DFT results

Q: What does rev-vdW-DF2//r2SCAN+rVV10 give for the reaction Br(g) → Br(surface) on TiSi<sub>2</sub>(C54)(001), rearranged from the bare surface, at 7.7 adsorbed Br per nm² (1.57 nm² supercell) (remark: not checked against measurements; a rebuilt layer, which a real surface needn't reach)?
A: The average ΔE of reaction over the coverage range from zero to the present coverage is -3.24 eV.

Task: estimate the r2SCAN molecular dynamics result for a recoiling O atom in HfO2 (monoclinic baddeleyite structure, axes a < b < c, β = 99°, bonded to 3 Hf, 192-atom cell at 0 K, kicked along [-0.48 0.21 1], 46° from pointing at a bonded neighbour, on a line that passes 1.1 Å from the O atom 2.5 Å ahead, one trajectory after a recoil of 88.7 eV) (remark: the pseudopotentials are a few % off in the closest collision).
Answer: kinetic energy of the primary knock-on atom at 313.81 fs 0.42 eV, kinetic energy of the primary knock-on atom at 469.51 fs 0.09 eV and kinetic energy of the primary knock-on atom at 702 fs 0.21 eV